First-principles data

Within TPSS, a 2D slab of Sb2Te3 is found to have a calculated band gap of 0.76 eV. ordered Cd0.5Hg0.5Br2 (space group P-4m2, No. 115) ((001) plane strained biaxially by -0.75%) was studied in GW (G₀W₀@PBE), where its calculated band gap equals 3.18 eV.